Formula  Symmetry  System  Theory  Remark  Result
ordered Ga<sub>0.4</sub>Al<sub>0.6</sub>  C2/m  In<sub>Ga</sub>, 1 of 12 replaced  PBE+D4  doubtful: it includes the strain energy of another functional's geometry  substitution energy 0.6 eV
A-La<sub>2</sub>O<sub>3</sub>  -  P<sub>O</sub> (4-fold site), 1 of 18 replaced  GGA-PBE  -  net spin moment of the cell 1 μB; largest spin moment on one atom 0.420 μB
delta-WN  P-6m2  (11-20) surface, 8.6 Å film  r²SCAN+rVV10  -  density of states within about 0.2 eV of the Fermi level 0.454 states/eV per atom
ordered Sc<sub>0.8</sub>In<sub>0.2</sub>N  R-3m  -  GGA-PBEsol  -  formation energy -1.6 eV per atom
In<sub>4</sub>GaP<sub>2</sub>As<sub>3</sub>  R3m  -  PET-OMat-S (machine-learned potential)  -  formation energy -0.2 eV per atom
Cd<sub>2</sub>ZnS<sub>2</sub>Se  I-4m2  (100) face, 4.1 Å slab  rev-vdW-DF2  doubtful: it includes the strain energy of another functional's geometry  surface energy 0.4 J/m²
ZnNi<sub>3</sub>O<sub>4</sub>  R-3m  -  r²SCAN  -  largest spin moment on one atom 1.569 μB
YGa<sub>2</sub>AlN<sub>4</sub>  P3m1  -  PET-MAD-S 1.6 (machine-learned potential)  -  volume 13 Å³ per atom